Simulation summary

| compound | system | method | R(Mg-O_LG) in the reactant, LG = leaving group [Å] | overall Wiberg-Mayer bond order between the leaving ligand and the rest of the complex | q<sub>Bader</sub>(LG), reactant (LG = leaving group) [e] | electronic dissociation energy to frozen fragments [kJ mol⁻¹] |
|---|---|---|---|---|---|---|
| gas-phase reaction Mg(hfac)2 → Mg(hfac) + hfac | hfac: hexafluoroacetylacetonato | PBE0-D3(BJ) | 1.950 | 0.31 | -0.89 | 580 |